First-principles data

Calculations on S on the Co sublattice at the Σ5 (310)[001] symmetric tilt GB of CoSi$_{2}$ with the fluorite structure (one solute atom per 0.89 nm²) with RPBE (remark: not checked against measurements; a lower, rearranged form isn't counted; the host has moments that may be an artifact; the fracture surfaces are metastable) yield a Rice-Wang change in work of separation per solute atom, solute at its most stable site on either fracture surface (negative if embrittling) of -3.10 eV.
With PBEsol, we obtain for O at the Σ5 (001) twist grain boundary in fcc Cu (one solute atom per 0.64 nm²) (remark: only its sign in r2SCAN was checked against measurements) a Rice-Wang change in work of separation per solute atom, solute at its most stable site on either fracture surface (negative if embrittling) of -1.59 eV.
Calculations on interstitial N at the coincidence interface of tetragonal WSi2(110) with N-terminated TiN(111) (one solute atom per 0.71 nm², matched at 4:9 surface cells, rotated by 0.2°, TiN strained by 1.2% and 0.4%) with RPBE (remark: the same calculation in r2SCAN missed its lab check; an idealized interface, with no sites tried inside the TiN; the fracture surfaces are metastable) yield a Rice-Wang strengthening energy per solute atom (positive = strengthening, negative = embrittling), solute remaining on the WSi$_{2}$ surface of -0.65 eV.
With RPBE, we obtain for NiAl (CsCl prototype), Σ5 (210)[001] symmetric tilt GB, P on Ni site (one solute atom per 0.73 nm²) (remark: not checked against measurements) a Rice-Wang change in work of separation per solute atom, solute at its most stable site on either fracture surface (negative if embrittling) of -1.86 eV.
Calculations on Ti substituting for Cu at the (101)[010] symmetric tilt grain boundary in θ-CuAl2 (one solute atom per 0.92 nm²) with RPBE (remark: not checked against measurements; a lower structure of the clean boundary exists) yield a solute-induced change in the work of separation per solute atom in the Rice-Wang model, solute staying where cleavage leaves it (negative = embrittling) of 0.10 eV.
Calculations on MnP-type NiSi with As substituted on Si sites at the (110) twin boundary (one solute atom per 0.68 nm²) with PBEsol (remark: not checked against measurements; the fracture surfaces are metastable) yield a Rice-Wang change in work of separation per solute atom, solute at its most stable site on either fracture surface (negative if embrittling) of -1.16 eV.
Calculations on interstitial O at the coincidence interface of RuAl(110) with Ta-terminated WC-type TaN(0001) (one solute atom per 1.51 nm², matched at 6:10 surface cells, rotated by 24.7°, TaN strained by 1.6% and -0.5%) with PBEsol (remark: the same calculation in r2SCAN missed its lab check; an idealized interface, with no sites tried inside the TaN; the conductor would break within itself first) yield a Rice-Wang strengthening energy per solute atom (positive = strengthening, negative = embrittling), solute remaining on the RuAl surface of -0.57 eV.
Calculations on C solute at the fcc Ir Σ5 (001) twist grain boundary (one solute atom per 0.74 nm²) with PBEsol (remark: only its sign in r2SCAN was checked against measurements) yield a Rice-Wang change in work of separation per solute atom, solute at its most stable site on either fracture surface (negative if embrittling) of -1.77 eV.
With r2SCAN, we obtain for Si-doped Σ11 (113)[1$\bar{1}$0] symmetric tilt grain boundary in fcc Al (one solute atom per 0.93 nm²) (remark: only its sign was checked against measurements) a Rice-Wang change in work of separation per solute atom, solute at its most stable site on either fracture surface (negative if embrittling) of -0.25 eV and a segregation-induced change in ideal work of fracture per unit area, solute at its most stable site on either fracture surface of -0.04 J/m².
Calculations on Cr solute atom at the [0001]-tilt Σ7 (21$\bar{3}$0) symmetric GB in hexagonal close-packed Ru (one solute atom per 0.61 nm²) with RPBE (remark: only its sign in r2SCAN was checked against measurements; the host has moments that may be an artifact) yield a Rice-Wang change in work of separation per solute atom, solute at its most stable site on either fracture surface (negative if embrittling) of -0.20 eV.
Calculations on S substituting for Mo at the coincidence interface of tetragonal MoSi2(110) with N-terminated TiN(111) (one solute atom per 0.71 nm², matched at 4:9 surface cells, rotated by 0.1°, TiN strained by 0.9% and 0.6%) with r2SCAN (remark: this method missed its lab check; an idealized interface, with no sites tried inside the TiN; the fracture surfaces are metastable; a lower, rearranged form isn't counted) yield a Rice-Wang strengthening energy per solute atom (positive = strengthening, negative = embrittling), solute remaining on the MoSi$_{2}$ surface of -3.13 eV and a solute effect on work of separation, ΔW$_{sep}$ per unit area, solute on the MoSi$_{2}$ cleavage surface of -0.71 J/m².
Calculations on substitutional Mo on the Rh site at the Σ3 (112)[1$\bar{1}$0] symmetric tilt grain boundary of CsCl-type RhAl (one solute atom per 0.87 nm²) with r2SCAN (remark: not checked against measurements) yield a solute-induced change in the work of separation per solute atom in the Rice-Wang model, solute staying where cleavage leaves it (negative = embrittling) of 0.89 eV, a change in work of separation per unit area (solute left in its as-cleaved position) of 0.16 J/m² and an E(solute at its as-cleaved free-surface site) − E(solute substituted in bulk RhAl) of 0.63 eV.